r2SCAN+rVV10 predicts that the reaction O-Cu(acac)* + N2H4 → O-Cu(NHNH2)* + Hacac (co-reactant's ligand exchange; following O-H* + Cu(acac)2 → O-Cu(acac)* + Hacac; the grafted Cu is bonded to one O of the surface) on α-cristobalite SiO2(101) with 4.9 single Si-OH groups per nm² (1.63 nm² cell) has a TS bond length of the longer of the two Cu–O bonds that are cleaved of 2.53 angstrom and a lower bound on the imaginary mode frequency at the first-order saddle point of 98 1/cm.